Computed values

Crystal  Symmetry  System  Method  Remark  Result
Fe5 Ir4  I4/mmm, tetragonal  -  PBEsol+DMFT  not the ground state  theoretical band gap 0.00 eV
ordered In₀.₂Al₀.₈Sb₀.₈As₀.₂  I4̄, tetragonal  -  rSCAN  -  theoretical Eg^dir 1.636 eV
ordered Ba₀.₈Ca₀.₂Te  R3̄m, rhombohedral  +3% (0001) biaxial strain, out-of-plane dimension fixed  MVS  -  theoretical Eg^dir 2.768 eV
Ru2AgCu5  P3m1  +3% uniaxial strain along [0001], other dimensions held  r²SCAN  -  R at 589 nm 67.91 %; n at 589 nm 2.445; absorption index k at 589 nm 4.313; n at 193 nm 0.948; absorption index k at 193 nm 1.819
Ag2 Cd2 Pt1  Cm, monoclinic  -  AM05  -  electronic density of states near the Fermi level (within about 0.2 eV) 0.312 states/eV per atom
ordered Sn₀.₆Si₀.₄  R3̄m, rhombohedral  at a pressure of 1.5 GPa  GGA-PBEsol  -  electronic density of states near the Fermi level (within about 0.2 eV) 0.078 states/eV per atom
Nb1 O4 Rb3  I4̄2m, tetragonal  +4.5% (100) biaxial strain, out-of-plane dimension fixed  GGA-PBEsol  doubtful  mh* (harmonic average over directions) 4.245 m₀
ordered LiGaSe₁.₅Te₀.₅  C2, monoclinic  -  r²SCAN  -  min. optical phonon freq. at Γ (imag. as negative) 66.85 cm⁻¹
ordered Ba₀.₅Sr₀.₅ZrAs₂O₈  C2/m, monoclinic  applied [010]–[001] shear of +2.4%  GGA-PBEsol  -  ΔE vs. the undeformed cell 0.765 meV/atom; shear stress τ 0.661 GPa
Al3 As1 S2 Se1  Cm, monoclinic  -  PET-OMat-S (machine-learned potential)  doubtful: it includes the strain energy of another functional's geometry  heat of formation -0.31 eV per atom
rock-salt CoO  Fm-3m  +1.6% biaxial strain in the (110) plane, other dimensions held  PBEsol+DMFT  not the ground state  largest local d moment surviving at long times in the paramagnet 2.867 μ_B; max. d-shell μ_inst 2.889 μ_B
Bi1 Te1 U1  P4/nmm, tetragonal  -  HSE  -  theoretical band gap 0.00 eV
ordered GaP₀.₄As₀.₂Sb₀.₄  I4̄m2, tetragonal  (001) biaxial strain, ε = -1%  GGA-PBEsol  -  ΔE vs. the undeformed cell 1.794 meV/atom; average in-plane stress (tensile positive) -1.121 GPa
ordered Cs₀.₅K₀.₅InO  Cm, monoclinic  -  MACE-MPA-0 (machine-learned potential)  -  mean atomic volume 27.6 A^3/atom
Lu1 Pd2 Sb1  Fm3̄m, cubic  -  MACE-MPA-0 (machine-learned potential)  -  heat of formation -0.87 eV per atom
InAlPSb  P3m1  -  GGA-PBEsol  -  second-order elastic constant C44 22.61 GPa; VRH Poisson's ratio 0.290; Vickers hardness HV from an empirical formula 4.323 GPa; longitudinal wave speed cL in a polycrystal 4.645 km s⁻¹; S-wave velocity of the polycrystalline material 2.524 km s⁻¹; Debye characteristic temperature from elastic data 278.7 K